## CsCrMo2O8 in P-3m1
r²SCAN results
magnetic moment: 0.25 μB per atom

## La2FeAlO6 in P4/mmm
GGA-PBE results
DOS within ~0.2 eV of EF: 0.261 states/eV per atom
spin polarisation near the Fermi level: -58.63 %

## Ga2PSb in R3m
PW91 results
DOS within ~0.2 eV of EF: 0.049 states/eV per atom

## WMoO6, 2D slab
HSE results
remark: doubtful
ionisation energy: 9.81 eV

## rhombohedral tetraaluminium tricarbide, +1.6% biaxial strain parallel to (0001)
PW91 results
harmonic average of the effective mass of holes over crystal directions: 0.699 m_0
energy difference ΔE with respect to the unstrained lattice: 7.438 meV/atom
average in-plane normal stress (+ tensile, − compressive): 6.222 GPa

## Li2Mg2NP in R3m
SevenNet-0 (machine-learned potential) results
minimum optical phonon frequency ω_min at the Γ point (imaginary modes negative): 185.5 cm^-1

## GeSi3 in P-4m2, +1.5% biaxial strain parallel to (100)
GW (G₀W₀@PBEsol) results
theoretical E_gap: 0.69 eV

## h-BN in P63/mmc
r²SCAN results
remark: doubtful: it includes the strain energy of another functional's geometry
relative energy vs. the R3m polymorph: 1.59 meV/atom